Crystal  Symmetry  Theory  Enthalpy of formation [eV per atom]
Mg2Cd3O5  Imm2  DFT (r2SCAN)  -1.8